First-principles data

We ran transition-state theory on r2SCAN+rVV10 on (2,4-dimethylpentadienyl)(ethylcyclopentadienyl)ruthenium adsorbed on a full inhibitor layer of butylphosphonic acid (bound by BuPO3H2 + OH* → PC4H10O3* + H2O; 3.4 per nm²), less one molecule per cell, on amorphous SiO2 with 4.1 OH per nm² (1.45 nm² cell, gas at 10 Pa) (remark: not checked against measurements; one patch of a glass that a learned potential made; the slab has a lower form; with estimated vibrations) and found that its log10 of the equilibrium fractional coverage by the intact molecule, ignoring reactions (250 °C) is -7.1.
We ran transition-state theory on optB88-vdW//r2SCAN+rVV10 on dichlorobis(cyclopentadienyl)hafnium adsorbed on a full inhibitor layer of acetylacetone (enol) (bound by Hacac → C5H7O2* + ½ H2; 2.7 per nm²), less one molecule per cell, on bare W(110) (1.48 nm² cell, gas at 10 Pa) (remark: not checked against measurements; with estimated vibrations) and found that its log10 of the equilibrium fractional coverage by the intact molecule, ignoring reactions (250 °C) is 0.0.